First-principles data

We ran r2SCAN+SOC on a Ru-on-Ag substitution in Ti2Ag (space group #139) (site fraction 1/9) (remark: doubtful: it includes the strain energy of another functional's geometry) and found that its energy of substitution is -0.69 eV.
When a neutral Br vacancy in VBr2 (space group P-3m1) (27-atom cell, V-rich) is calculated with r2SCAN+D3(BJ) (remark: not the ground state), the E_f is 2.01 eV.
When a neutral vacant Al site (site 3 of 3) in MgLa3Al2 (space group #164) (48-atom cell, chemical potentials of the pure elements) is calculated with HSE (remark: doubtful: it includes the strain energy of another functional's geometry), the E_f is 1.86 eV.
When a Sb-on-Te substitution (site 2 of 2) in Mo2SSe2Te (space group #8) (site fraction 1/4) is calculated with rVV10, the energy of substitution is 1.07 eV.
When a sheet of Hf2SnSe6 (space group P-31m) (2 layers) is calculated with DFT-LDA, the electron affinity is 5.92 eV.
We ran r²SCAN on the (11-20) surface of IrCo2Ag (space group R-3m) (5.3 Å film) and found that its surface energy is 1.92 J/m^2.
When a Ni-on-Si substitution (6-fold site) in TiCoSi4 (space group #166) (site fraction 1/16) is calculated with r²SCAN, the density of states within about 0.4 eV of the Fermi energy is 0.423 states/eV per atom.
When a neutral vacant Al site in Hf3CrAl3Ge2 (space group #157) (27-atom cell, chemical potentials of the pure elements) is calculated with HSE (remark: doubtful: it includes the strain energy of another functional's geometry), the E_f is 0.60 eV.
We ran HISS on the (1 0 0) surface plane of La2YNi2B2N3 (space group #139) (t_film = 7.3 Å) and found that its vacuum work function is 2.69 eV.
When Ca4CdHg3Ge4 (space group I-42m) is calculated with GGA-PBEsol, the formation energy per atom is -0.46 eV atom⁻¹.
We ran HISS on the (001) surface of CrBr2 (space group P42/mnm) (3.7 Å film) (remark: doubtful: it includes the strain energy of another functional's geometry) and found that its surface energy is 0.21 J/m^2.
When an In-on-Pd substitution (site 1 of 5) in NbMnPd14 (space group #123) (site fraction 1/28) is calculated with r²SCAN, the density of states within about 0.4 eV of the Fermi energy is 0.856 states/eV per atom, the spin polarization near E_F is -5.57 %, the total magnetic moment per cell is 9.523 μB and the maximum local spin moment is 4.112 μB.
We ran PET-OMAD-S+D3(BJ) (machine-learned potential) on In6TeS2Se3 (space group #8) and found that its average volume per atom is 27.4 Å3/atom.
We ran GGA-PBEsol on a neutral vacant Pt site (next to 2 Mg, 8 Pt and 2 Sn) in MgPt6Sn (space group #123) (32-atom cell, chemical potentials of the pure elements) and found that its E_f is 1.46 eV.
When the (1 0 0) surface plane of Zr2Co2Sn (space group #65) (t_film = 3.9 Å) is calculated with GGA-PBEsol, the vacuum work function is 3.87 eV.
When the (11-20) surface of KOsF6 (space group R-3) (3.8 Å film) is calculated with vdW-DF-C09, the surface energy is 0.25 J/m^2.
We ran r2SCAN+D3(BJ) on a sheet of ZrSn2S6 (space group P-31m) (2 layers) and found that its ionization energy is 7.05 eV.
We ran r2SCAN+D3(BJ) on a sheet of VNi2Te3 (space group P21/m) (1 layer) and found that its formation energy per atom is -0.23 eV atom⁻¹.
When the (11-20) surface plane of ordered GeS0.5Te0.5 (space group #160) (t_film = 8.0 Å) is calculated with GGA-PBEsol, the ionization energy is 4.81 eV.
When a N-on-O substitution (site 3 of 4) in Cu4In3GaO8 (space group #10) (site fraction 1/16) is calculated with GGA-PBEsol, the total magnetic moment per cell is 1 μB and the maximum local spin moment is 0.161 μB.
When I substituting for Te (next to 2 Pb and 4 Sn) in PbSnSTe (space group P1) (1 in 8) is calculated with GGA-PBEsol, the length of lattice vector a is 4.256 Å, the length of lattice vector b is 7.377 Å, the c is 7.667 Å, the mean dopant-site bond length (CN = 6) is 3.306 Å and the ΔV/V (per-atom volumes) is 0.632 %.
When Pt2S3 (space group C2/m) is calculated with optB88-vdW, the density of states within about 0.4 eV of the Fermi energy is 0.244 states/eV per atom.
When the (1 0 0) surface plane of Al2BP3 (space group #44) (t_film = 5.4 Å) is calculated with SevenNet-0+D3(BJ) (machine-learned potential), the surface energy is 1.08 J/m^2.
When an As-on-Se substitution (site 1 of 3) in ordered WS0.5Se1.5 (space group #25) (site fraction 1/12) is calculated with rVV10, the calculated electronic gap between occupied and empty levels is 0.000 eV.
When a neutral vacant Al site (site 2 of 2) in Ti2NbRu6Al3 (space group #12) (24 atoms/cell) is calculated with r²SCAN, the mean outward NN displacement Δr around the defect is -0.022 Å and the maximum host-atom displacement is 0.030 Å.
When a neutral B-on-P antisite in BaIr2BP (space group #107) (25-atom cell, chemical potentials of the pure elements) is calculated with HSE (remark: doubtful: it includes the strain energy of another functional's geometry), the E_f is 1.04 eV.
We ran PET-OMAD-S (machine-learned potential) on a Sn-on-Zr substitution in Zr3Ag3S8 (space group #166) (site fraction 1/6) and found that its energy of substitution is 3.47 eV.
When a Hf-on-W substitution in alpha-tungsten trioxide (space group #129) (12.5% Hf-doped) is calculated with r²SCAN, the length of lattice vector a is 5.383 Å, the c is 3.940 Å, the mean dopant-site bond length (CN = 5) is 2.021 Å and the ΔV/V (per-atom volumes) is 2.357 %.
When the (0 1 0) surface plane of SrYCuS3 (space group #11) (t_film = 7.7 Å) is calculated with HSE, the electron affinity is 2.62 eV.
When a nanosheet of Sc2Sb2Se3Te3 (space group #8) (2L) is calculated with rev-vdW-DF2 (remark: doubtful), the ionization energy is 4.34 eV.
When a neutral vacant Bi site (site 2 of 2) in ZnBi2MnO6 (space group #146) (30 atoms/cell) is calculated with PBEsol+DMFT, the largest local d moment surviving at long times in the paramagnet is 2.767 μB and the max. d-shell μ_inst is 3.044 μB.
We ran GGA-PBEsol on ZnIn2Se3S (space group Cm) and found that its electron band mass is 0.12 m_e.